HSE06 hybrid DFT run on rutile (TiO2), Co_Ti, charge +1, spin 1, about C1 symmetry, nucleus: O with 1 Co at 1.81 Å and 2 Ti at 2.21 to 2.23 Å, with the most spin, mean of 2 alike (remark: this charge is never the stable one) finished: oxygen-17 hyperfine interaction tensor eigenvalue closest to zero = 28.9 MHz, ¹⁷O principal hyperfine coupling constant (middle by magnitude) = 33.5 MHz, ¹⁷O A-tensor eigenvalue of largest magnitude = -147 MHz, core-polarization contribution to the ¹⁷O isotropic hyperfine coupling constant = 52.6 MHz